First-principles data

isolated neutral Os–Ir atom pair, lowest electronic state found, relative to the separated-atom limit / scalar-relativistic r2SCAN (remark: not checked against measurements) / interaction energy (0.45 Å apart): 7683.5 eV / interaction energy (0.5 Å apart): 5381.0 eV / interaction energy (0.6 Å apart): 2729.4 eV / interaction energy (0.7 Å apart): 1496.3 eV / interaction energy (0.8 Å apart): 855.2 eV / interaction energy (0.9 Å apart): 501.3 eV
adsorbed indium cluster of 5 atoms on single-layer MoSe2, most stable flat-lying geometry / r2SCAN+rVV10 (remark: the program warned about an electronic state) / shortest In-In distance within the cluster: 2.94 Å / shortest distance to a surface Se atom: 2.90 Å / net Bader charge on the cluster: 0.90 e / net Hirshfeld spin moment on the cluster: 0.3 μB / adhesion energy against the free cluster frozen in this shape (positive if bound): 2.28 eV
the aqueous cleavage of the Si-O bond of Si(OSiH3)(OH)2-OH (a cluster model of SiO2) by HF2⁻ with NH4⁺, 3 further explicit waters, etchant at 1 mol/L, its parts already together, associative path / LC-ωPBE-D3(BJ)/SMD//B3LYP-D4 (remark: this method missed its lab check) / Gibbs energy barrier at 25 °C (largest rise from the reactants or any minimum reached first): 47.7 kJ/mol / log10 of the Eyring rate per bond in s⁻¹ (25 °C, 1 mol/L of preassociated etchant): 4.4
gas-phase oxidative addition Rh(EtCp) + Cl2 → Rh(EtCp)Cl2 / PBE0-D3(BJ)//ωB97X-D3(BJ) (remark: the same calculation in ωB97M-V missed its lab check on transition metals' reaction enthalpies) / reaction enthalpy at 298 K: -454.1 kJ/mol
Si(111), with one F on each top Si atom, etch step (*Si)2SiF2 + Br2(g) → (*Si)SiBrF2 + *SiBr (Br2 breaking the Si-Si back bond; once the site has reacted with 1 F2), 1.15 nm² cell / RPBE//r2SCAN+rVV10 (remark: not checked against measurements; an adsorbed atom starts beneath the surface; other bonds change too) / reaction energy (from the separated reactants to the product): -0.16 eV / reaction energy (from the separated reactants to the product, at the best site found): -0.18 eV
acidic Si–O hydrolysis (cluster: SiF3-OSiH3, model for: SiO2, etchant: aq. H3O⁺), with 6 extra explicit water molecules and 1 M etchant, via an associative route / r2SCAN-D4/SMD//B3LYP-D4 (remark: this method missed its lab check; in ωB97M-V/SMD it lies below a neighboring minimum, so is no barrier from that side; probably too high, as the hydronium must stay beside the bond) / Gibbs energy of the second transition state relative to the separated reactants (H transfer, 25 °C): 14.7 kJ/mol
HfO2 (space group Pca21), Ti on Hf's site, charge +1, spin 1/2, about C1 symmetry / HSE (remark: a lower, rearranged state exists; the electron may be partly the host's own) / net spin on all the Hf atoms: -0.02 electrons / net spin on all the O atoms: 1.06 electrons / net spin on all the Ti atoms: -0.04 electrons
Bi3SbTe6 (space group #166), Pd interstitial defect, chemically ordered alloy / DD-RSH-CAM (remark: this charge state isn't settled) / distance from the Pd atom to its nearest neighbour, Te (charge +1): 2.81 Å
Al4Sb3As (space group P-43m), W on Al's site, an ordered alloy / HSE / emission width at 300 K (electron capture at charge +1): 0.25 eV
corundum (aluminum(III) oxide), Zn atom occupying an Al lattice site adjacent to a C atom occupying an O lattice site, lowest-energy configuration for each charge state / HSE (remark: the supercell may bias an open shell's anisotropy; not checked against measurements) / transition level above the valence band top at a hydrostatic volume change of -1.5% (+2/+1): 2.980 eV / transition level above the valence band top at a hydrostatic volume change of +1.5% (+2/+1): 3.080 eV / transition level above the valence band top at -2% biaxial strain in the (001) plane (+2/+1): 2.965 eV / transition level above the valence band top at +2% biaxial strain in the (001) plane (+2/+1): 2.920 eV / transition level above the valence band top at -1% strain under uniaxial stress along [100] in the most favourable orientation (+2/+1): 3.025 eV / transition level above the valence band top at +1% strain under uniaxial stress along [100] in the most favourable orientation (+2/+1): 2.980 eV
w-aluminium nitride, O atom occupying a N lattice site adjacent to a Hf atom occupying an Al lattice site, charge -1, spin 1/2, about Cs symmetry, nucleus: N with 3 Al at 1.86 to 1.89 Å and 1 Hf at 2.09 Å, 2.09 Å from the atom with the most spin, mean of 2 alike / r2SCAN on HSE06 geometries / quadrupole coupling eQVzz/h of ¹⁴N: -0.80 MHz / net spin on the atom (in its Voronoi cell): 0.044 electrons
W(110)/wz-Al0.67Sc0.33N(0001)/W(110) heterostructure under short-circuit conditions, 8 cation planes thick, ordered alloy with zigzag chains of the rarer cation, bcc W strained to fit the film, abrupt single-domain model, with 1/3 N removed for each outermost cation at its top interface, at the bottom electrode / PBEsol with a finer k-mesh on r2SCAN+rVV10 geometries (remark: the same calculation in r2SCAN+rVV10 missed its lab check; includes any change in the interface's bonding) / change in the electron barrier on polarization switching (pointing away from the electrode minus toward it): -0.44 eV
O-vacancy defect near the interface of an amorphous Al2O3 film on amorphous SiO2, 5.2 Å from interface 1 on the amorphous Al2O3 side / HSE (remark: one site in one model; the glass itself may hold the carrier; this method missed its lab check) / transition level above valence band of amorphous Al2O3 (0/-2): 5.05 eV
the gas-phase ligand exchange Sn(N(CH3)2)4 + AlCl3 → Sn(N(CH3)2)3Cl + Al(N(CH3)2)Cl2 / ωB97X-D3(BJ) / reaction entropy at 298 K and 1 bar: 16.3 J/(mol K) / zero-point contribution to the reaction enthalpy: 3.2 kJ/mol
bilayer of H-MoSeTe (Se-Mo-Te from the bottom) on H-MoSeTe (Te-Mo-Se from the bottom) sliding from AbA BcB to AbA CaC stacking, stacking notation starts at the bottom, capitals mark anions / optB86b-vdW (remark: not checked against measurements) / lattice constant (fixed at the lone layer's): 3.405 Å / change in the electrostatic potential step (vacuum above minus below): 145.0 mV / switchable 2D polarization (half the magnitude of the change in the vertical dipole per area): 0.642 pC/m / 2D elastic constant C11 of one layer: 102.0 N/m / 2D elastic constant C12 of one layer: 21.4 N/m
surface step IrCl(CO)3(ads) → IrCl(CO)2(ads) + CO(ads) on Al/Ir-terminated IrAl(110) with a preadsorbed C2H5 coverage of 3.9 nm⁻², simulation cell of 1.02 nm² in the surface plane / harmonic transition-state theory on r2SCAN+rVV10//rev-vdW-DF2 (remark: the same calculation in rev-vdW-DF2 missed its lab check on clean surfaces' barriers; may be too fast, as any rise to the separated fragments isn't counted) / log10 of the forward rate constant in s⁻¹ (200 °C): 8.5 / log10 of the forward rate constant in s⁻¹ (300 °C): 9.2 / log10 of the forward rate constant in s⁻¹ (400 °C): 9.8